Calculated properties

1. W3MoS8 (P-6m2, No. 187), -2.25% biaxial (0001) strain at constant perpendicular cell length: PBE+D3(BJ) (remark: without LO-TO splitting) maximum zone-center phonon frequency (no LO-TO splitting) 477 1/cm
2. Ga3InO6 (Cm, No. 8), pressurized to 5 GPa: GGA-PBE a-axis length 12.57 Å, unit-cell parameter b 3.146 Å, unit cell dimension c 5.955 Å, crystallographic density Dx 6.079 g/cm³, mean NN distance 1.894 Å, shortest In–neighbor distance in the first coordination shell 2.110 Å
3. Ruddlesden-Popper Sr2ZrO4 (I4/mmm), at 12 GPa: GGA-PBE V/N 14.6 Å3/atom
4. YScGa2N4 (R-3m, No. 166): DFT-LDA directionally averaged hole effective mass (harmonic mean) 0.688 m_e